## diffusion of the pair of substitutional Si and a vacancy on Ni sites along the Σ9 (221)[1-10] symmetric tilt grain boundary in CsCl-type NiAl
RPBE results
remark: not checked against measurements; a path might leave an antisite behind; the defect's lowest form includes an antisite, and might come apart; a lower path may exist
lowest-direction migration energy relative to bulk: -0.06 eV
migration barrier in the easiest direction minus the bulk's, plus the segregation energy: -1.70 eV

## diffusion of the interstitial Cl along the Σ7 (21-30) twin boundary in WC-type TaN
RPBE results
remark: not checked against measurements; a path might leave an antisite behind; the defect's lowest form includes an antisite, and might come apart; some host atoms leave their sites in the lowest form
lowest-direction migration energy relative to bulk: -1.09 eV
migration barrier in the easiest direction minus the bulk's, plus the segregation energy: -8.98 eV